Q: What does transition-state theory on optB88-vdW//r2SCAN+rVV10 (no better than guessing on published processes) give for the initial uptake of bis(cyclopentadienyl)cobalt after the inhibitor (dimethylamino)trimethylsilane (100 Pa; a layer with a one-molecule gap in each cell wherever it stays) on clean cobalt (0001) versus OH-terminated amorphous SiO$_2$ (4.1 OH/nm²) (precursor at 10 Pa) (remark: r2SCAN+rVV10 missed its lab check on sticking probabilities; first steps on ideal surfaces, not a film's selectivity; one patch of a glass that a learned potential made; the slab has a lower form; this approach missed its lab check on selectivity; uptake on Co(0001) may be too high; uptake on SiO2 may be too high)?
A: The log10 of the uptake rate ratio of Co(0001) to SiO$_2$ at 150 °C is 12.8 and the log10 of the uptake rate ratio of Co(0001) to SiO$_2$ at 250 °C is 11.4.